formula & symmetry & theory & theoretical band gap [eV] \\
\hline
SnSi2O6 & No. 21 & HSE06@PBE & 5.21 \\